Simulation summary

N on O's site in amorphous In-Ga-Zn oxide (In:Ga:Zn = 2:3:1), at an O site originally bonded to Ga at 1.98 Å, In at 2.14 Å, In at 2.20 Å, In at 2.28 Å
functional: HSE06 (relaxed in HSE06)
remark: a learned potential made the glass; not checked against measurements, and a related check on crystals missed; one site in one model
donor ionization energy (+/0): -0.37 eV
charge-state transition level (+/-) referenced to the VBM: 2.00 eV
charge-state transition level (+/0) referenced to the VBM: 2.93 eV